At the Meep, on r2SCAN+rVV10 level, TmAsSe (P4/nmm) shows an extinction ratio of the wire-grid polariser at a wavelength of 248 nm of 40.8 dB and a wire-grid polarizer transmittance at 248 nm of 42 %. According to Meep, on r2SCAN, AlTa3N4 (Pm-3m) has an extinction ratio of the wire-grid polariser at a wavelength of 248 nm of 15.7 dB and a wire-grid polarizer transmittance at 248 nm of 54 %. At the Meep, on r2SCAN level, 2H-CoBaO3 shows an extinction ratio of the wire-grid polariser at a wavelength of 248 nm of 14.8 dB and a wire-grid polarizer transmittance at 248 nm of 49 %. At the Meep, on PBEsol level, BiTi2 (I4/mmm) (gap: HSE06, wavelength: 248, period: 100, width: 30, height: 150) shows an extinction ratio of the wire-grid polariser at a wavelength of 248 nm of 32.2 dB and a wire-grid polarizer transmittance at 248 nm of 48 %. At the Meep, on r2SCAN level, Cd4Au4Ba (P4_2/nmc) shows an extinction ratio of the wire-grid polariser at a wavelength of 248 nm of 14.8 dB and a wire-grid polarizer transmittance at 248 nm of 39 %. At the Meep, on r2SCAN+rVV10 level, PdTeI (P4_2/mmc) shows an extinction ratio of the wire-grid polariser at a wavelength of 248 nm of 9.6 dB and a wire-grid polarizer transmittance at 248 nm of 50 %. At the Meep, on r2SCAN level, AuRh3La4 (Pmm2) shows an extinction ratio of the wire-grid polariser at a wavelength of 248 nm of 24.2 dB and a wire-grid polarizer transmittance at 248 nm of 47 %. According to Meep, on r2SCAN with the gap of HSE06, VBiPbO5 (C2/m) has an extinction ratio of the wire-grid polariser at a wavelength of 248 nm of 19.2 dB and a wire-grid polarizer transmittance at 248 nm of 49 %. At the Meep, on r2SCAN with the gap of HSE06 level, MgFe2O4 (P4122) shows an extinction ratio of the wire-grid polariser at a wavelength of 248 nm of 21.3 dB and a wire-grid polarizer transmittance at 248 nm of 49 %. According to Meep, on r2SCAN, Sc3IrC4 (C2/m) has an extinction ratio of the wire-grid polariser at a wavelength of 248 nm of 32.7 dB and a wire-grid polarizer transmittance at 248 nm of 44 %. According to Meep, on r2SCAN, PdHf2Sb3 (P-4m2) has an extinction ratio of the wire-grid polariser at a wavelength of 248 nm of 32.1 dB and a wire-grid polarizer transmittance at 248 nm of 49 %. According to Meep, on r2SCAN, Ca3PdZn2 (Pnma) has an extinction ratio of the wire-grid polariser at a wavelength of 248 nm of 10.8 dB and a wire-grid polarizer transmittance at 248 nm of 36 %. According to Meep, on r2SCAN+rVV10 with the gap of HSE06, PbGe3Te4 (R3m) has an extinction ratio of the wire-grid polariser at a wavelength of 248 nm of 19.9 dB and a wire-grid polarizer transmittance at 248 nm of 48 %. At the Meep, on r2SCAN level, Ni2Nd2Cl (P6_3/mmc) shows an extinction ratio of the wire-grid polariser at a wavelength of 248 nm of 14.9 dB and a wire-grid polarizer transmittance at 248 nm of 39 %. According to Meep, on r2SCAN, PtY2 (Pnma) has an extinction ratio of the wire-grid polariser at a wavelength of 248 nm of 32.6 dB and a wire-grid polarizer transmittance at 248 nm of 45 %. According to Meep, on r2SCAN, Al2MnCr3 (P4/mmm) has an extinction ratio of the wire-grid polariser at a wavelength of 248 nm of 26.7 dB and a wire-grid polarizer transmittance at 248 nm of 46 %. According to Meep, on r2SCAN+rVV10 with the gap of HSE06, Sn3GeTe4 (R3m) has an extinction ratio of the wire-grid polariser at a wavelength of 248 nm of 13.8 dB and a wire-grid polarizer transmittance at 248 nm of 41 %. At the Meep, on r2SCAN with the gap of HSE06 level, V5Mg8O16 (C2/m) (gap: HSE06, wavelength: 248, period: 100, width: 30, height: 150) shows an extinction ratio of the wire-grid polariser at a wavelength of 248 nm of 6.8 dB and a wire-grid polarizer transmittance at 248 nm of 74 %. At the Meep, on r2SCAN level, RhAg6F12 (R-3) shows an extinction ratio of the wire-grid polariser at a wavelength of 248 nm of 1.9 dB and a wire-grid polarizer transmittance at 248 nm of 78 %. At the Meep, on r2SCAN level, V3Ti (Fm-3m) shows an extinction ratio of the wire-grid polariser at a wavelength of 248 nm of 26.1 dB and a wire-grid polarizer transmittance at 248 nm of 60 %. At the Meep, on r2SCAN level, ZnSc2 (Pnma) shows an extinction ratio of the wire-grid polariser at a wavelength of 248 nm of 14.9 dB and a wire-grid polarizer transmittance at 248 nm of 40 %. At the Meep, on r2SCAN level, V6SnO12 (R-3) shows an extinction ratio of the wire-grid polariser at a wavelength of 248 nm of 23.6 dB and a wire-grid polarizer transmittance at 248 nm of 47 %. At the Meep, on r2SCAN level, PbPrNa (Pnma) shows an extinction ratio of the wire-grid polariser at a wavelength of 248 nm of 20.0 dB and a wire-grid polarizer transmittance at 248 nm of 46 %. At the Meep, on r2SCAN level, Mn2FeSn3 (Cmmm) shows an extinction ratio of the wire-grid polariser at a wavelength of 248 nm of 27.6 dB and a wire-grid polarizer transmittance at 248 nm of 48 %.